Computed values

formula & symmetry & system & method & remark & result \\
\hline
Ir3Rh(111) slab & Pm-3m & film thickness 8.8 Å & DFT (LDA) & - & work function 5.71 eV \\
CaTi2O4-type MgAl2O4 & - & aluminum-site selenium, 1 out of 12 & DFT-PBEsol & - & substitution energy 9.14 eV \\
CaMnF6 & R-3 & calcium-site tin, 1 out of 4 & DFT-r2SCAN & doubtful & substitution energy 4.29 eV \\
ScZrRh2 & P4/mmm & scandium-site hafnium, 1 out of 8 & DFT-r2SCAN & - & density of states within about 0.4 eV of the Fermi level 0.731 states/eV per atom \\
Ni3Sn2(10-11) slab & R-3m & film thickness 17.6 Å & DFT (LDA) & - & density of states within about 0.2 eV of the Fermi level 0.684 states/eV per atom \\
Au4InBiSb2 & I4/mmm & - & r2SCAN+SOC & - & density of states within about 0.4 eV of the Fermi level 0.459 states/eV per atom \\
gamma-Ni2SiO4 & - & nickel-site tin, 1 out of 8 & HISS & doubtful & computed widest gap near the Fermi level 2.171 eV \\
Cs2GeBr6(110) slab & Fm-3m & film thickness 11.3 Å & r2SCAN+SOC & doubtful: it includes the strain energy of another functional's geometry & surface energy 0.11 J/m2 \\
Ca2H3Br & P-3m1 & - & DFT-HSE06 & - & computed smallest direct gap 2.860 eV \\
MgPtPd4(100) slab & Cmmm & film thickness 3.9 Å & EAM (force field) & - & surface energy 1.31 J/m2 \\
Sr14CaMg & P4/mmm & neutral Mg-on-Sr antisite (site 3 of 5), 32-atom cell & DFT-HSE06 & - & density of states within about 0.4 eV of the Fermi level 1.036 states/eV per atom \\
La2O3 & C2/m & oxygen-site fluorine (6-fold site), -1% (11-20) epitaxial strain, dopant fraction 1/18 & DFT-PBEsol & - & substitution energy 0.70 eV \\
InGa4Al3N8 & Cm & neutral Al vacancy (site 2 of 3), 32-atom cell, from the pure elements & DFT-HSE06 & - & formation energy 9.48 eV \\
RbNaTlBi(11-20) slab & R3m & film thickness 10.6 Å & rev-vdW-DF2 & doubtful: it includes the strain energy of another functional's geometry & surface energy 0.31 J/m2 \\
Ni6SnTeSe & I4mm & (100) surface, 7.4 Å film & HSEsol & - & density of states within about 0.2 eV of the Fermi level 0.443 states/eV per atom \\
Pt4Pd5Ge4 & P-1 & - & DFT-PBEsol & - & density of states within about 0.4 eV of the Fermi level 0.344 states/eV per atom \\